{"compound": "Li2B2O3F2", "space_group": "R32", "method": "r2SCAN", "calculated minimum vertical gap between the valence and conduction bands [eV]": 6.96}